formula & space group & case & functional & remark & result \\
\hline
(001) Rh4InSe8 surface & F-43m, No. 216 & film 10.5 angstroms in thickness & LDA & - & density of states within about 0.2 eV of the Fermi level 0.519 states/eV per atom \\
CaRuP & - & (100) film, about 12 Å thick (on the ordered crystal's own axes), with La for the outermost Ca & PBEsol & - & density of states within about 0.2 eV of the Fermi level 0.553 states/eV per atom \\
ScZrZn3 & - & (010)-cut slab, ≈13-Å-thick layer with the outermost Sc substituted by Lu, indices in the ordered crystal's lattice basis & PBEsol & - & density of states within about 0.2 eV of the Fermi level 0.728 states/eV per atom \\
ZrAgAl & P-6m2 & (11-20) surface, 11.2 Å film & HSE06 & - & density of states within about 0.2 eV of the Fermi level 0.649 states/eV per atom \\
(11-20) La2Pt3PdSn2 surface & P3m1, No. 156 & film 4.6 angstroms in thickness & r2SCAN & - & density of states within about 0.2 eV of the Fermi level 0.570 states/eV per atom \\
(11-20) Rh3NiAl6 surface & P3m1, No. 156 & film 4.1 angstroms in thickness & r2SCAN & - & density of states within about 0.2 eV of the Fermi level 0.691 states/eV per atom \\
Ba2SnGe & Amm2, No. 38 & - & LDA & - & density of states within about 0.2 eV of the Fermi level 0.395 states/eV per atom; mean Fermi velocity 3.130 10⁵ m/s; shear modulus (Hill average) 17.95 GPa; Young's modulus (Hill average) 46.35 GPa; Poisson's ratio (Hill average) 0.291; longitudinal speed of sound in a polycrystal 3.267 km/s \\
(100) HfTi2O surface & Cmmm, No. 65 & film 6.9 angstroms in thickness & r2SCAN & - & density of states within about 0.2 eV of the Fermi level 1.005 states/eV per atom \\
(10-10) YNi4Ga2Al surface & R-3m, No. 166 & film 5.8 angstroms in thickness & HISS & doubtful & density of states within about 0.2 eV of the Fermi level 0.429 states/eV per atom \\
Sc2ZnAl & P4/mmm & - & PBEsol & - & density of states within about 0.2 eV of the Fermi level 0.628 states/eV per atom; mean Fermi velocity 3.462 10⁵ m/s; shear modulus (Hill average) 48.68 GPa; Young's modulus (Hill average) 122.2 GPa; elastic constant C11 112.0 GPa; elastic constant C12 65.28 GPa \\
SrCa2Al & - & (110)-cut slab, ≈8-Å-thick layer with the outermost Ca substituted by La, indices in the ordered crystal's lattice basis & rMS-RPBEl & - & density of states within about 0.2 eV of the Fermi level 1.147 states/eV per atom \\
LaRhPF & P4/nmm & (100) surface, 3.9 Å film & r2SCAN & - & density of states within about 0.2 eV of the Fermi level 0.383 states/eV per atom \\
(010) Zr2CoGe2 surface & C2/m, No. 12 & film 7.9 angstroms in thickness & HSE12s & - & density of states within about 0.2 eV of the Fermi level 0.558 states/eV per atom \\
(100) SrCd2Ge2 surface & I4/mmm, No. 139 & film 8.9 angstroms in thickness & r2SCAN & - & density of states within about 0.2 eV of the Fermi level 0.428 states/eV per atom \\
(110) ScPdAuZn surface & F-43m, No. 216 & film 11.3 angstroms in thickness & HISS+SOC & doubtful: the k-mesh, or the interpolation on it, may be too coarse & density of states within about 0.2 eV of the Fermi level 0.444 states/eV per atom \\
W2IrRh & I4/mmm, No. 139 & - & r2SCAN+D3(BJ) & - & density of states within about 0.2 eV of the Fermi level 0.411 states/eV per atom; mean Fermi velocity 7.810 10⁵ m/s \\